Simulation summary

crystal & symmetry & system & method & remark & formation energy [eV] \\
\hline
Mo4S3Se3Te2 & Pm & neutral Te vacancy (site 1 of 2), 24-atom cell, from the pure elements & r²SCAN+D3(BJ) & - & 2.05 \\
Ga4Se3S & P3m1 & neutral Se vacancy (site 2 of 3), under +2% of biaxial strain in the (0001) plane, 32-atom cell, from the pure elements & PBE+D3(BJ) & - & 3.00 \\
CdZn$_{4}$S$_{5}$ & Cm & neutral vacant sulfur site (Va$_{\mathrm{S}}$) (site 1 of 5), relative to the pure elements, supercell of 30 atoms & SevenNet-0+D3(BJ) (machine-learned potential) & - & 2.36 \\
LaAgF$_{4}$ & R$\bar{3}$m & neutral vacant lanthanum site (Va$_{\mathrm{La}}$), relative to the pure elements, supercell of 24 atoms & SevenNet-l3i5 (machine-learned potential) & - & 13.09 \\
CaTiB$_{4}$C$_{4}$ & P4/m & neutral boron-on-carbon antisite defect (B$_{\mathrm{C}}$), relative to the pure elements, supercell of 40 atoms & PET-MAD-S 1.6 (machine-learned potential) & - & 0.72 \\
Mo$_{4}$S$_{2}$Se$_{3}$Te$_{3}$ & P3m1 & neutral vacant tellurium site (Va$_{\mathrm{Te}}$) (site 1 of 3), relative to the pure elements, supercell of 36 atoms & rVV10 & - & 1.73 \\
Ge3Si3N8 & Pm & neutral Ge vacancy (site 1 of 3), 28-atom cell, from the pure elements & DFT-PBEsol & - & 9.24 \\
Cd$_{4}$MnTe$_{5}$ & I$\bar{4}$ & neutral vacant tellurium site (Va$_{\mathrm{Te}}$) (next to 4 Cd), relative to the pure elements, supercell of 30 atoms & DFT-PBEsol & - & 2.50 \\
In4PAs2Sb & Amm2 & neutral In vacancy (next to 2 As and 2 P), 32-atom cell, from the pure elements & PET-MAD-S 1.6 (machine-learned potential) & - & 3.73 \\
Ga$_{3}$AlAsSb$_{3}$ & R3m & neutral aluminum-on-antimony antisite defect (Al$_{\mathrm{Sb}}$) (site 2 of 3), relative to the pure elements, supercell of 32 atoms & SevenNet-l3i5 (machine-learned potential) & - & 0.62 \\
YScAlN$_{3}$ & P3m1 & neutral yttrium-on-scandium antisite defect (Y$_{\mathrm{Sc}}$), relative to the pure elements, supercell of 24 atoms & DFT (LDA) & doubtful: it includes the strain energy of another functional's geometry & 0.52 \\
zinc-blende AlAs & F-43m & neutral Al vacancy, 32-atom cell, Al-rich & DFT-PBEsol & - & 4.16 \\
AgCuIn$_{2}$Se$_{4}$ & I$\bar{4}$ & neutral copper-on-silver antisite defect (Cu$_{\mathrm{Ag}}$), relative to the pure elements, supercell of 32 atoms & DFT-PBE & - & -0.01 \\
zinc-blende InP & F-43m & neutral P vacancy, 32-atom cell, P-rich & DFT-PBEsol & - & 2.68 \\
RbAu & Pm$\bar{3}$m & neutral rubidium self-interstitial (Rb$_{\mathrm{i}}$), 32-site supercell, μ_Rb at the Rb-rich limit & DFT-PBEsol & - & 0.02 \\
PtSSe & P3m1 & neutral vacant selenium site (Va$_{\mathrm{Se}}$) (site 2 of 2), relative to the pure elements, supercell of 24 atoms & PBE+D3(BJ) & - & 1.96 \\
Hf$_{2}$ZrC$_{3}$ & P$\bar{3}$m1 & neutral vacant zirconium site (Va$_{\mathrm{Zr}}$), relative to the pure elements, supercell of 24 atoms & DFT-r2SCAN & - & 9.70 \\
SnGeCSi5 & P1 & neutral Si vacancy (site 4 of 5), 32-atom cell, from the pure elements & DFT-r2SCAN & - & 0.68 \\
Y3InN4 & Pmmm & neutral Y-on-In antisite, 32-atom cell, from the pure elements & DFT-PBEsol & - & -4.08 \\
Hf4C3N & Pm-3m & neutral C vacancy, 32-atom cell, from the pure elements & LAK & doubtful: it includes the strain energy of another functional's geometry & 1.83 \\
TaMo$_{3}$S$_{8}$ & Pmm2 & neutral oxygen in an interstitial position (O$_{\mathrm{i}}$), relative to the pure elements, supercell of 24 atoms & r²SCAN+D3(BJ) & - & -0.08 \\
Al$_{12}$P$_{9}$Sb$_{2}$As & Cm & neutral vacant phosphorus site (Va$_{\mathrm{P}}$) (site 4 of 6), relative to the pure elements, supercell of 24 atoms & DFT (LDA) & doubtful & 4.14 \\
Pt$_{5}$S$_{2}$Se$_{8}$ & P$\bar{3}$m1 & neutral selenium self-interstitial (Se$_{\mathrm{i}}$), relative to the pure elements, supercell of 45 atoms & PBE+D3(BJ) & - & 2.19 \\
2H-ZnSe & - & neutral copper in an interstitial position (Cu$_{\mathrm{i}}$), 36-site supercell, μ_Se at the Se-rich limit & revPBE & doubtful: it includes the strain energy of another functional's geometry & 2.66 \\
WMo$_{3}$Se$_{8}$ & Pmm2 & neutral selenium-on-molybdenum antisite defect (Se$_{\mathrm{Mo}}$) (site 2 of 3), relative to the pure elements, supercell of 24 atoms & DFT (LDA) & doubtful: it includes the strain energy of another functional's geometry & 5.08 \\
WMo2S4Se2 & P3m1 & neutral Se vacancy (next to 3 Mo), 36-atom cell, from the pure elements & vdW-DF & doubtful: it includes the strain energy of another functional's geometry & 1.86 \\
W$_{2}$MoSi$_{6}$ & C222 & neutral vacant molybdenum site (Va$_{\mathrm{Mo}}$), relative to the pure elements, supercell of 36 atoms & DFT (LDA) & doubtful: it includes the strain energy of another functional's geometry & 2.94 \\
Li$_{2}$TaNbO$_{6}$ & R3 & neutral vacant niobium site (Va$_{\mathrm{Nb}}$), relative to the pure elements, supercell of 40 atoms & DFT-PBE & doubtful: it includes the strain energy of another functional's geometry & 17.21 \\
Ga3Al3PSb5 & P3m1 & neutral Al vacancy (site 2 of 3), 36-atom cell, from the pure elements & DFT-r2SCAN & doubtful: it includes the strain energy of another functional's geometry & 2.15 \\
Cs$_{3}$Rb$_{2}$Br$_{2}$I$_{3}$ & I4/mmm & neutral bromine-on-iodine antisite defect (Br$_{\mathrm{I}}$) (next to 2 Cs and 4 Rb), relative to the pure elements, supercell of 30 atoms & rVV10 & doubtful: it includes the strain energy of another functional's geometry & -0.37 \\
Ti & Fm$\bar{3}$m & neutral hydrogen in an interstitial position (H$_{\mathrm{i}}$), relative to the pure elements, supercell of 36 atoms & MACE-MPA-0 (machine-learned potential) & - & -0.73 \\
CoAg & R$\bar{3}$m & neutral vacant cobalt site (Va$_{\mathrm{Co}}$), 32-site supercell, μ_Co at the Co-rich limit & DFT-PBEsol & - & 0.63 \\